* MgZn2-type DyMg$_2$: PBE density 4.51 g/cm³, energy above competing phases 6 meV/atom, states at Fermi level 1.15 per eV per atom
* Pb3 Pr1 Te5 Tl1 [R3m]: r2SCAN density 7.29 g/cm³
* Ba$_2$HfReO$_6$ [Fm-3m, #225], non-spin-polarized: r2SCAN density 8.90 g/cm³, cohesive energy 6.40 eV/atom, states at Fermi level 0.661 per eV per atom
* SbS24I3 [R3m]: r²SCAN+D4 density 2.67 g/cm³, energy above competing phases 3 meV/atom